Calculated properties

MnRuPdAl (F-43m) | HSE06 (remark: not the ground state) | computed band gap: 0.00 eV